Calculated properties

[DFT-r2SCAN] K2TiCl2I4 [C2/m]: ⟨dNN⟩ (Ti site, 2-fold coordination) = 2.308 Å